Computed values

## single-layer SnS-type Si$_2$STe with upper Si/S and lower Si/Te atoms, lowest form kept from a search in a 3×1 cell, on the polar form's lattice, space group P1
r2SCAN+rVV10 results
remark: not checked against measurements; only roughly relaxed, and may have returned to the polar or another known form
magnitude of the electrostatic potential step across it: 0.43 V
thickness between its outer atomic planes: 4.01 Å